Simulation summary

- fluorinated m-HfO2(001) with a bridging-F coverage of 7.6 nm⁻², subsequently modified by exchanging O for 2 F at 5.7 nm⁻², recoil ejection of F from the surface, PKA: F with 3 F–Hf bonds to the surface, depth from topmost atom: 2.37 Å, E_PKA = 16.62 eV, direction: outward normal, cell: 1.06 nm², temperature: 0 K, one trajectory: r²SCAN molecular dynamics normal component of the F kinetic energy after 4.18 fs 15.91 eV, normal component of the F kinetic energy after 8.55 fs 13.29 eV, normal component of the F kinetic energy after 12.65 fs 9.32 eV, normal component of the F kinetic energy after 18.45 fs 5.74 eV, normal component of the F kinetic energy after 25.92 fs 4.02 eV, normal component of the F kinetic energy after 34.25 fs 2.91 eV